## nitrided GeO2 on Ge(001), Ge atom (bonded to 4 O at 1.72 to 1.75 Å; 5.0 Å into the amorphous GeO2 from the interface) in a stack
r2SCAN ΔSCF on HSE06 geometries results
remark: atoms' shifts narrowly missed their lab check; one small model of the interface; includes this model's interface dipole
Ge 2p binding energy shift relative to the average inside the Ge layer: 2.14 eV

## atomic Cl adsorbed on Al-terminated θ-CuAl2(001) precovered with 2.7 Al per nm², A = 1.46 nm²
rev-vdW-DF2 results
remark: this method missed its lab check on clean surfaces
energy of adsorption (negative = exothermic): -4.21 eV
change in E_ads with respect to the pristine surface (positive = less strongly bound): -0.31 eV

## CH3 adspecies on the Si termination of tetragonal MoSi2(112)
r2SCAN+rVV10//rev-vdW-DF2 results
remark: the same calculation in rev-vdW-DF2 missed its lab check on binding energies
ΔG_ads (harmonic approximation, 200 °C, 10 Pa): -1.56 eV
ΔG_ads (harmonic approximation, 300 °C, 10 Pa): -1.32 eV
ΔG_ads (harmonic approximation, 400 °C, 10 Pa): -1.09 eV

## monoclinic HfO2 in P21/c, Ti on Hf's site, net spin 1 μB at charge -1 and 2 μB at charge -2
r2SCAN meta-GGA results
remark: such values missed their lab check
relaxation energy in charge state -1, from the equilibrium geometry of charge state -2: 0.74 eV
Huang–Rhys factor S for relaxation in charge state -1 from the geometry of charge state -2: 13
effective phonon energy at charge -1, -1/-2 configuration coordinate: 49 meV
effective phonon energy at charge -2, -1/-2 configuration coordinate: 42 meV

## Mg in I4/mmm, tetragonal
HSE06 hybrid DFT results
remark: not checked against measurements; the lattice has imaginary phonons at 295 K in one or more functionals
ρ₀λ product along a (constant mean free path approximation): 7.84 ×10⁻¹⁶ Ω m²
ρλ along the c axis at constant λ: 7.85 ×10⁻¹⁶ Ω m²
orientation-averaged ρ₀λ figure of merit in the constant-mean-free-path approximation: 7.85 ×10⁻¹⁶ Ω m²

## gas-phase dissociative electron attachment e⁻ + CF3C≡CF → CF3CC⁻ + F, parent molecule: tetrafluoropropyne
ωB97M-V//ωB97X-D3(BJ) results
remark: not checked against measurements
thermochemical threshold Eth(0 K): 1.64 eV

## process ReOCl3(g) + e⁻ → ReOCl2(g) + Cl⁺(g) + 2e⁻
ωB97M-V//ωB97X-D3(BJ) results
remark: not checked against measurements
thermochemical threshold Eth(0 K): 16.01 eV

## amorphous InGaZnO4 quenched at 3 K/ps, Ga atom (bonded to 5 O; 3.92 Å from the defect) (the lower in coupling of 2 such) at interstitial H (charge -1; as H on metal; nearest metals Ga at 1.7 Å, Zn at 1.9 Å, Ga at 2.4 Å, Ga at 2.6 Å and Ga at 3.2 Å)
LAK on r2SCAN geometries results
remark: such values missed their lab check; a learned potential made the glass; usually not the lowest form at this charge
⁷¹Ga quadrupole coupling constant (C_Q): -22.6 MHz

## [TiF2(OH)3(H2O)]⁻ dissolved in water, distorted octahedral structure, 2S + 1 = 1
B3LYP-D4/C-PCM with no outer waters results
bond distance d(O–H) for the H with the most positive atomic charge: 0.970 Å
zero-point vibrational energy: 170.8 kJ mol⁻¹
number of atoms coordinated to Ti: 6

## polar orthorhombic (Pca21) HfO2 with Gd on 6.25% of the cation sites, Ti on 3.12% of the cation sites and compensating vacancies on 1.56% of the O sites, stress-free, one quasi-random Hf29Gd2TiO63 cell
r2SCAN+rVV10 results
remark: not checked against measurements
orientationally averaged ε∞: 4.73

## [Mg(OH)2(H2O)4](aq), distorted octahedral structure, 2S + 1 = 1
ωB97M-V/SMD//B3LYP-D4 with no outer waters results
Wiberg index for the magnesium–hydroxide bond: 0.14
lowest Mg–OH2 Wiberg bond index: 0.07
largest Mg–O(water) Wiberg bond index: 0.08

## NH2 on the fluorinated (111) surface of bixbyite Y2O3 carrying 3.1 bridging F atoms per nm², molecular adsorption, coverage 0.52 nm⁻²
RPBE-D3//r2SCAN+rVV10 results
remark: not checked against measurements
adsorption energy, defined as E(adsorbate/surface) − E(surface) − E(free adsorbate): -0.79 eV